Formula	Space group	Case	Theory	Remark	Result
formation of COH* and H* from CHOH* on the Mo/N-terminated β-Mo$_{2}$N(001) slab	-	-	r2SCAN+rVV10//rev-vdW-DF2	not checked against measurements; the program warned about an electronic state	ΔE of reaction with adsorbates at infinite separation -0.45 eV
gaseous TeCl(NMe2)	-	name: chloro(dimethylamido)tellurium	ωB97X-D3(BJ)	-	d(Te–Cl) 2.359 Å; d(Te–N) 1.960 Å; bond angle ∠(Cl–Te–N) 100 deg
SiO$_{2}$(101) (α-cristobalite, 4.9 single silanols/nm²)	-	band of the O-H stretch of hydrogen-bonded OH bonded to Si (the 3rd highest in wavenumber of 3 such; one mode per cell) at the reacting site after the step O-H* + Si(nPr)(OMe)3 → O-Si(nPr)(OMe)2* + MeOH, 1.6 nm² cell	r2SCAN+rVV10	not checked against measurements; the product may have lower forms	infrared intensity I$_{⊥}$ (per cell, field perpendicular to the surface plane) 250 km/mol
(213) tetragonal Al3 Nb1 surface	I4/mmm, #139	outer planes as cut: Al/Al/Nb/Al at depths of 0.0/0.4/0.7/1.1 Å, axes: 3.8 × 3.8 × 8.6 Å	optB88-vdW//rev-vdW-DF2	not checked against measurements	E$_{surf}$ (at mid-range chemical potentials) 1.84 J/m^2
zinc-blende SiC	-	W-for-Si substitution (W$_{Si}$), charge +2	r²SCAN	-	interatomic separation r(W-C) for the 4 C atoms closest to W 1.96 Å; W–C bond-stretching stiffness for each of the 4 C atoms closest to W 19.6 eV/Å²
antiperovskite Sc3InC	Pm-3m	r2SCAN structure	PBEsol	its Fermi surface is small, so slight doping could change this greatly	G/A (ballistic) across (001) 0.0319 ×10¹⁵ S/m²; G/A (ballistic) across (110) 0.0288 ×10¹⁵ S/m²; G/A (ballistic) across (111) 0.0295 ×10¹⁵ S/m²
electron-impact ion-pair formation of Se⁺ and H⁻ from gas-phase SeH	-	-	ωB97M-V//ωB97X-D3(BJ)	not checked against measurements	thermochemical threshold E$_{th}$(0 K) 12.14 eV
free-standing Hf$_{0.5}$Zr$_{0.5}$O$_{2}$ slab (parent phase: polar orthorhombic Pca21, orientation: (010), cation layers: 3)	-	polar axis c, Hf and Zr in alternate planes, bare	r2SCAN+rVV10	not checked against measurements; it may have no barrier to the lower form; only metastable	longitudinal surface stress along the 5.06 Å edge of the surface cell (negative if compressive) 0.13 N/m; surface stress σ$_{s}$ perpendicular to the 5.06 Å cell vector (negative if compressive) 2.15 N/m; surface shear stress magnitude along the 5.06 Å cell vector 3.67 N/m
bare W(110) surface	-	reaction Ru(EtCp)2 → C14H17Ru* + H* (by C-H scission; Ru(EtCp)2 = bis(ethylcyclopentadienyl)ruthenium) at a full inhibitor layer of trimethoxy(propyl)silane (bound by Si(nPr)(OMe)3 → SiC5H13O2* + CH2O* + ½ H2; 2.0 per nm²), 1.48 nm² cell, gas at 10 Pa	transition-state theory on rev-vdW-DF2//r2SCAN+rVV10	not checked against measurements; assumes that the H is carried off; the inhibitors move aside, over an unknown barrier; with estimated vibrations	log10 of the net rate per site in s⁻¹ at 150 °C, ignoring competing reactions -4.9; log10 of the net rate per site in s⁻¹ at 250 °C, ignoring competing reactions -4.3; log10 of the net rate per site in s⁻¹ at 350 °C, ignoring competing reactions -3.9
amorphous In-Ga-Zn oxide (In:Ga:Zn = 2:1:1)	-	O atom (bonded to 3 In and 1 Ga; 3.81 Å from the defect) at an O vacancy (charge +2; the missing O was bonded to 3 In and 1 Zn; nearest metals In at 2.2 Å, In at 2.2 Å, In at 2.4 Å, Zn at 2.9 Å and In at 3.6 Å)	HSE06 on r2SCAN geometries	such values missed their lab check; a learned potential made the glass; includes a lasting rearrangement of the glass	¹⁷O quadrupole coupling C_Q (eQV_zz/h) 2.65 MHz
CoSi(100) with a mixed Co/Si surface termination, covered by an acac adlayer	-	1.17 nm² cell, acac: acetylacetonate	RPBE//rev-vdW-DF2	not checked against measurements	average formation energy ΔE$_{form}$ per adsorbed species at 0.9 adsorbates/nm², with gaseous CH$_{4}$, H$_{2}$O and H$_{2}$ as references 5.94 eV; average formation energy ΔE$_{form}$ per adsorbed species at 1.7 adsorbates/nm², with gaseous CH$_{4}$, H$_{2}$O and H$_{2}$ as references 5.95 eV; average formation energy ΔE$_{form}$ per adsorbed species at 2.6 adsorbates/nm², with gaseous CH$_{4}$, H$_{2}$O and H$_{2}$ as references 6.30 eV; average formation energy ΔE$_{form}$ per adsorbed species at 3.4 adsorbates/nm², with gaseous CH$_{4}$, H$_{2}$O and H$_{2}$ as references 6.73 eV; average formation energy ΔE$_{form}$ per adsorbed species at 4.3 adsorbates/nm², with gaseous CH$_{4}$, H$_{2}$O and H$_{2}$ as references 6.97 eV; average formation energy ΔE$_{form}$ per adsorbed species at 5.1 adsorbates/nm², with gaseous CH$_{4}$, H$_{2}$O and H$_{2}$ as references 7.38 eV
anatase TiO$_{2}$:Ga,V (1 Ga and 1 V at Ti sites, 8-formula-unit cell)	-	lowest arrangement found, stress-free, space group P-42m	HSE06 on r2SCAN+rVV10 geometries	not checked against measurements	theoretical E$_{g}$ 3.43 eV
polar o-ZrO$_{2}$ co-doped on the cation sublattice with In (12.5%) and Ta (12.5%)	-	stress-free, one quasi-random Zr24In4Ta4O64 cell, uniform polarization reversal with the polar and spacer layers swapping roles	LDA	not checked against measurements	energy of the switched state referenced to the as-built state, dopants staying on the same sites -0.2 meV per formula unit; spontaneous polarization P$_{s}$ (half the switched charge along c) 56.1 μC/cm2
amorphous InGaZnO4 of low density (5.24 g/cm³)	-	In atom (with a share of the trapped electrons; neighbours O at 2.17, 2.23, 2.25 and 2.35 Å; nearest metal Ga at 2.70 Å; 1.94 Å from the defect) at an O vacancy (charge 0; the missing O was bonded to 1 In, 1 Ga and 1 Zn; nearest metals Ga at 1.5 Å, In at 1.9 Å, Zn at 3.0 Å, Zn at 3.4 Å and Zn at 3.7 Å)	r2SCAN ΔSCF	not checked against measurements; a learned potential made the glass	In 3d core-level shift (CLS) from the mean In binding energy in the pristine film 0.20 eV
organosilicate glass (SiCOH) with one methyl group to each Si (modelled as Si22C22O33H66)	-	reaction Si-O + HCl → Si-Cl + H-O of one molecule with one Si-O bond, lowest found in a search over such bonds	r2SCAN+rVV10	this method missed its lab check on reaction energies; the glass is a bond-switching model	overall reaction energy from the free gas molecule and guest-free glass to the product (negative if downhill) -0.32 eV
monoclinic HfO$_{2}$(010) film with Mo(110) top and bottom electrodes and 5.6 × 10¹⁴ cm⁻² of extra oxygen	-	Hf atom (bonded to 6 O at 2.05 to 2.20 Å and 1 Mo at 3.52 Å; 2.7 Å into the monoclinic HfO2(010) from the electrode's outer plane) in a stack	r2SCAN ΔSCF	atoms' shifts narrowly missed their lab check; one small model of the interface; a final state screened by an electron from the metal, up to 1 eV under the poorly screened one; the shift's zero is unsure by a few tenths of an eV; the frozen core made Hf's shifts 21% too large in test molecules	ΔE$_{B}$(Hf 4f) relative to the m-HfO$_{2}$(010) average taken 3–5.5 Å from the metal electrode -0.49 eV
wurtzite AlN	-	Ge-for-N substitution (Ge$_{N}$), charge +1, spin 1, about Cs symmetry, nucleus: Al with 4 N at 1.86 to 2.28 Å and 1 Ge at 2.42 Å, 2.42 Å from the atom with the most spin	PBEsol on HSE06 geometries	-	quadrupole coupling constant C$_{Q}$(²⁷Al) 14.4 MHz; net spin within the atom's Voronoi cell 0.100 electrons
exchange reaction WF$_{6}$(g) + SiH$_{2}$Cl$_{2}$(g) → WHF$_{5}$(g) + SiHCl$_{2}$F(g)	-	-	PBE0-D3(BJ)//ωB97X-D3(BJ)	not checked against measurements	reaction enthalpy ΔH$_{r}$ (298 K) 31.5 kJ/mol
perovskite SrTiO3 with 3 La for Sr and 3 Al for Ti in 8 formula units	-	one quasi-random cell, stress-free, space group P1	PBEsol	not checked against measurements	theoretical E$_{g}$ 1.98 eV
cubic Ni1 Si2	Fm$\bar{3}$m, #225	Zr-for-Ni substitution (Zr$_{Ni}$)	RPBE	not checked against measurements	lowest principal elastic dipole moment (positive sign: defect expands the lattice) 16.3 eV; intermediate eigenvalue of the elastic dipole tensor (positive for lattice expansion) 20.5 eV; maximum eigenvalue of the elastic dipole tensor P$_{ij}$ (positive = expansive) 20.5 eV
methylated silica glass (SiCOH) with three Si atoms per methyl group (simulation cell Si$_{30}$C$_{10}$O$_{55}$H$_{30}$)	-	one NH3 molecule, at one cell's bottleneck, centred 1.92 Å from the nearest atom of the undisturbed glass, closest contact N to H 2.20 Å	r2SCAN+rVV10	the glass is a bond-switching model	hop length 6.0 Å; maximum net displacement of a glass atom in the jump over the barrier 0.1 Å; E$_{m}$ of that single hop from its higher-energy site (coarser settings) 0.31 eV; diffusion barrier of that individual hop from its more stable site, with coarser settings 0.32 eV
wurtzite ZnO	-	(0001) film at 0% biaxial strain	r2SCAN+rVV10	this method missed its lab check	electronic dielectric constant in the basal plane 4.39; optical dielectric constant along the c-axis 4.45
oxygen vacancy with incorporated nitrogen near the interface of amorphous SiO$_{2}$ on amorphous InGaZnO$_{4}$, model 2	-	0.4 Å into the amorphous SiO2 from interface 1	HSE06	one site in one model	integrated spin density in charge state 0 1 μB; closest-neighbor bond length of the N atom, to Si, charge state 0 1.75 Å; IAO partial charge on N (charge state 0) -0.70 e; maximum Hirshfeld spin moment on a single atom (N), charge state 0 0.78 μB
gas-phase reaction e + CFI$_{2}$ → CFI + I⁺ + 2e	-	-	r2SCAN-D4//ωB97X-D3(BJ)	not checked against measurements	thermochemical threshold E$_{th}$(0 K) 12.02 eV
stack of orthorhombic Hf0.5Zr0.5O2 between W(001) electrodes with 6.0 more O per nm²	-	interface 1	LAK	one small model of the interface; the same calculation in HSE06 failed its lab check	E$_{CBM}$(oxide) − E$_{F}$ 1.27 eV
substitutional defect Zr_Mo in an unsupported 2H-MoTe$_{2}$ sheet one monolayer thick	-	-	r2SCAN+rVV10	not checked against measurements	formation energy of the neutral defect relative to bulk hcp Zr and bulk bcc Mo -1.09 eV
the gas-phase dissociative electron attachment e⁻ + MoH2F → MoHF⁻ + H	-	-	ωB97M-V//ωB97X-D3(BJ)	not checked against measurements	thermochemical threshold E$_{th}$(0 K) 1.37 eV
H_i close to the Si(001)–Si$_{2}$N$_{2}$O boundary	-	4.3 Å into the amorphous Si2N2O from interface 2, bonded to 1 N at charge +1, bonded to 2 Si at charge -1	HISS	one site in one model; one charge is only metastable; its depth differs with its charge; the same calculation in HSE06 missed its lab check	trap energy E$_{T}$ − E$_{V}$ for the +1/-1 transition, referenced to the Si valence band 1.43 eV
amorphous indium gallium zinc oxide with an atomic ratio of In:Ga:Zn = 5:1:3	-	O atom (neighbours In at 2.07 Å (which has 5 O), In at 2.09 Å (6 O), In at 2.20 Å (6 O); 3.6 Å from the defect) at an O vacancy (charge 0; the missing O was bonded to 2 In, 1 Ga and 1 Zn; nearest metals In at 1.6 Å, In at 2.0 Å, Zn at 2.5 Å, Ga at 2.8 Å and Zn at 3.6 Å)	r²SCAN	such values missed their lab check; a learned potential made the glass	¹⁷O quadrupole coupling C_Q (eQV_zz/h) 3.20 MHz; asymmetry η$_{Q}$ of the quadrupole coupling tensor 0.58
isolated neutral Si–Tl diatomic system	-	lowest electronic state found, relative to the separate atoms	scalar-relativistic CCSD(T)	not checked against measurements	potential energy of interaction with the atoms 0.5 Å apart 1657.7 eV; potential energy of interaction with the atoms 0.6 Å apart 933.7 eV; potential energy of interaction with the atoms 0.7 Å apart 563.6 eV; potential energy of interaction with the atoms 0.8 Å apart 350.9 eV; potential energy of interaction with the atoms 0.9 Å apart 219.1 eV
Si$_{2}$Cl$_{6}$ on amorphous HfO$_{2}$ with 6.7 OH/nm²	-	coverage 0.84 per nm², reacted: split into Si2Cl5 (on O) and Cl (unbound), 1 Si-Cl bond opened	r2SCAN+rVV10	not checked against measurements; one small patch, and a learned potential made the glass; other products may be lower	energy change on reactive adsorption of the gas-phase molecule (negative if exothermic) -2.25 eV
CO$_{2}$ adsorbed on O-precovered Ru(0001) with 9.8 O atoms per nm²	-	1.02 nm² cell	optB88-vdW//rev-vdW-DF2	the same calculation in rev-vdW-DF2 missed its lab check on clean surfaces; it binds differently on the clean surface	adsorption energy relative to that on the clean surface (positive = destabilized) 0.17 eV